Relaxed structures from a DFT study of the aqueous cleavage of the Si-Si bond of SiH(SiH3)2-SiH3 (a cluster model of silicon) by water; 2 further explicit waters

They can include metastable forms and fragments. Learned potentials proposed many of the starting structures.

The reactants' complex (16 H, 3 O and 4 Si atoms, singlet), relaxed in B3LYP-D4 in a continuum of water:
23
pbc="F F F"
Si 2.281 0.583 0.126
Si 0.494 -0.824 -0.451
Si 1.335 -2.867 -1.242
Si -0.783 0.197 -2.134
O -3.217 0.304 0.848
O -1.274 2.183 1.425
O 0.354 0.917 3.279
H 3.203 0.687 -1.037
H 1.806 1.949 0.465
H 3.045 0.041 1.28
H -0.367 -1.076 0.738
H 2.165 -3.539 -0.207
H 0.23 -3.785 -1.626
H 2.184 -2.627 -2.439
H -1.197 1.567 -1.729
H -2.005 -0.596 -2.432
H 0.024 0.302 -3.379
H -2.821 -0.58 0.805
H -3.672 0.408 -0.003
H 1.162 1.446 3.348
H -0.796 2.399 0.61
H -0.193 1.384 2.603
H -1.958 1.526 1.153

The products' complex (16 H, 3 O and 4 Si atoms, singlet), relaxed in B3LYP-D4 in a continuum of water:
23
pbc="F F F"
Si 2.354 2.143 0.013
Si 0.044 1.911 0.385
Si -1.065 1.385 -1.624
Si 1.585 -1.92 0.84
O -2.335 -0.821 1.227
O -1.887 -2.47 -0.928
O -0.22 0.772 1.563
H 3.102 2.243 1.296
H 2.908 1.002 -0.762
H 2.591 3.39 -0.766
H -0.465 3.242 0.837
H -0.759 2.429 -2.64
H -0.617 0.071 -2.158
H -2.541 1.332 -1.441
H 2.457 -0.946 1.539
H 2.392 -3.117 0.489
H 0.473 -2.336 1.727
H -3.135 -0.316 1.015
H -2.189 -1.413 0.448
H -1.559 -3.339 -0.647
H -1.017 0.182 1.46
H 1.051 -1.321 -0.404
H -1.17 -2.102 -1.468
